First-principles data

crystal & case & method & remark & result \\
\hline
SiO$_2$ (amorphous, ordinary density, from bond switching) & reaction Si-O + HBr → Si-Br + H-O of one molecule with one Si-O bond, reactant geometry with the molecule by one typical bond, r(Si–O) = 1.6 Å, θ(Si–O–Si) = 155°, CN(attacked Si) = 4 O, CN(leaving O) = 2 Si & r2SCAN+rVV10 & the glass is a bond-switching model & Si(attacked)–O(leaving) distance 1.59 Å; internuclear distance r between the attacked silicon and the bromine of the attacking molecule 3.81 Å; Br–H distance (Br from the molecule, H the transferred atom) 1.43 Å; d(O_leaving–H_transferred) 2.92 Å \\
borosilicate glass with four B to 15 Si (modelled as Si30B8O72) & reaction Si-O + H2 → Si-H + H-O of one molecule with one Si-O bond, at one 1.62 Å bond picked for a low transition state, with the attacked Si bonded to 4 O, and the leaving O to 1 B and 1 Si at an angle of 136° to the bond, in the product & r2SCAN+rVV10 & the glass is a bond-switching model & Si(attacked)–O(leaving) distance 3.35 Å; internuclear distance r between the target silicon and the molecule's hydrogen atom that attacks it 1.46 Å; H(attacking)–H(transferred) distance 1.94 Å; d(O_leaving–H_transferred) 0.97 Å \\